Simulation summary

compound  symmetry  system  functional  result
Cs<sub>7</sub>O<sub>2</sub>I<sub>3</sub>  Cmmm  start: HSE06  G0W0@HSE06 with spin-orbit coupling  calculated band gap 2.92 eV
GaY<sub>3</sub>O<sub>6</sub>  Cmc2<sub>1</sub>  -  Boltzmann equation in the hybrid HSE06  share of the lattice thermal conductivity that is tunnelling between modes at 300 K by the Boltzmann equation in HSE06 9.60 %; ratio of the best direction's lattice thermal conductivity to the worst's at 300 K by the Boltzmann equation in HSE06 1.78; lattice thermal conductivity in its worst direction at 300 K by the Boltzmann equation in HSE06 3.51 W/(m K); mean width of the phonons, as a share of their frequency, at 300 K by the Boltzmann equation in HSE06 2.00 %; mean lattice thermal conductivity at 300 K by the Boltzmann equation in HSE06 4.80 W/(m K); mean lattice thermal conductivity in HSE06 at 300 K in grains of 20 nm 2.22 W/(m K)